Task: estimate the PBEsol result for ordered PbS₀.₅Se₀.₅ in R3̄m (at 1.5 GPa).
Answer: lowest zone-center optical phonon frequency (negative if imaginary) 58.06 cm-1